crystal  space group  method  formation energy [eV/atom]
CsAu(N3)4  C2/c  r2SCAN  0.49
La2Au3Al  Fmmm  r2SCAN  -0.84
Be (beryllium)  Im-3m  r2SCAN  0.10
VNi3Pt12  P4/mmm  r2SCAN  -0.21